eulytite (Bi$_4$Si$_3$O$_{12}$), Cl interstitial | the study of a defect (r2SCAN, against HSE06's band edges, with one trapped carrier's self-interaction removed) | defect formation energy at mid-gap under the most favorable growth conditions 1.31 eV | formation energy of the interstitial with the Fermi level at midgap, referenced to the pure element 0.07 eV
rhombohedral ZnInGaO$_4$ in #160, substitutional Fe impurity at the Ga site | the study of a defect (r2SCAN, against HSE06's band edges) | defect formation energy at mid-gap under the most favorable growth conditions 0.09 eV
tetragonal Hg$_2$Cd$_2$ZnSe$_5$ in #119, Ga interstitial | the study of a defect (r2SCAN+rVV10, against HSE06's band edges) | defect formation energy at mid-gap under the most favorable growth conditions 1.05 eV | formation energy of the interstitial with the Fermi level at midgap, referenced to the pure element -0.03 eV
triclinic ReSeS in #2, substitutional As impurity at the Se site | the study of a defect (r2SCAN+rVV10, against HSE06's band edges) | defect formation energy at mid-gap under the most favorable growth conditions 0.40 eV
trigonal Y$_2$CI$_2$ in #164, H interstitial | the study of a defect (r2SCAN+rVV10, against HSE06's band edges) | defect formation energy at mid-gap under the most favorable growth conditions -0.08 eV
tetragonal SO$_2$F$_2$ in #92, substitutional N impurity at the O site | the study of a defect (r2SCAN+rVV10, against HSE06's band edges) | defect formation energy at mid-gap under the most favorable growth conditions 4.22 eV
CuIn3As2Se2 in P-4m2, interstitial Al | the study of a defect (r2SCAN+rVV10, against HSE06's band edges) | defect formation energy at mid-gap under the most favorable growth conditions 2.42 eV | formation energy of the interstitial with the Fermi level at midgap, referenced to the pure element 1.15 eV
tetragonal BeZnSi$_2$As$_4$ in #82, substitutional Sb impurity at the Si site | the study of a defect (r2SCAN, against HSE06's band edges) | defect formation energy at mid-gap under the most favorable growth conditions 0.94 eV | formation energy of the defect on its preferred site (Fermi level at midgap, most favourable chemical potentials) 0.94 eV
beta-Si3N4 in P63/m, interstitial Na | the study of a defect (r2SCAN, against HSE06's band edges) | defect formation energy at mid-gap under the most favorable growth conditions 0.76 eV | formation energy of the interstitial with the Fermi level at midgap, referenced to the pure element 0.19 eV
ZnInAsSe in R3m, interstitial Cu | the study of a defect (r2SCAN+rVV10, against HSE06's band edges) | defect formation energy at mid-gap under the most favorable growth conditions 1.14 eV | formation energy of the interstitial with the Fermi level at midgap, referenced to the pure element 1.14 eV
WN2 in P6422, Nb on W's site | the study of a defect (r2SCAN, against HSE06's band edges) | defect formation energy at mid-gap under the most favorable growth conditions 1.57 eV
tetragonal CdIn$_2$SiAs$_4$ in #121, substitutional Li impurity at the Cd site | the study of a defect (r2SCAN+rVV10, against HSE06's band edges) | defect formation energy at mid-gap under the most favorable growth conditions 0.41 eV
tetragonal Si$_2$BAs in #122, O interstitial | the study of a defect (r2SCAN, against HSE06's band edges) | defect formation energy at mid-gap under the most favorable growth conditions 2.24 eV | formation energy of the interstitial with the Fermi level at midgap, referenced to the pure element -2.29 eV
bixbyite In$_2$O$_3$ in #206, Se interstitial | the study of a defect (r2SCAN, against HSE06's band edges) | defect formation energy at mid-gap under the most favorable growth conditions 2.68 eV | formation energy of the interstitial with the Fermi level at midgap, referenced to the pure element 2.68 eV
tetragonal ZnIn$_2$SnSb$_4$ in #121, O interstitial | the study of a defect (r2SCAN, against HSE06's band edges) | defect formation energy at mid-gap under the most favorable growth conditions 1.67 eV | formation energy of the interstitial with the Fermi level at midgap, referenced to the pure element -1.20 eV
monoclinic Bi$_2$Te$_3$ in #12, H interstitial | the study of a defect (r2SCAN+rVV10, against HSE06's band edges) | defect formation energy at mid-gap under the most favorable growth conditions 0.96 eV